Co2 Mo3 Ni1 Si3 [P3m1], (11-20) surface plane, 7.6 Å thick by PET-OMat-S (machine-learned potential) => E_surf 1.87 J/m^2
Al1 Lu1 Si1 [Cmcm], (110) surface plane, 14.7 Å thick by r²SCAN+SOC (remark: doubtful: it includes the strain energy of another functional's geometry) => E_surf 1.58 J/m^2
As1 La2 Pd2 Si1 [P-6m2], (11-20) surface plane, 4.3 Å thick by r2SCAN => E_surf 1.24 J/m^2
Ag7 Cu3 [P4/mmm], (110) surface plane, 4.0 Å thick by PBEsol => E_surf 1.25 J/m^2
CoPtNi2 [I-4m2], (100) surface, 5.4 Å film by MACE-MPA-0 (machine-learned potential) => E_surf 2.20 J/m^2
Bi1 Cu1 O2 [C2/m], (010) surface plane, 7.2 Å thick by r²SCAN+D3(BJ) => E_surf 0.43 J/m^2
Li3OsO4 [C2/m], (010) surface, 7.2 Å film by SevenNet-l3i5 (machine-learned potential) (remark: not the ground state) => E_surf 0.95 J/m^2
WRh3 [I4/mmm], (100) surface, 3.8 Å film by PBEsol => E_surf 2.91 J/m^2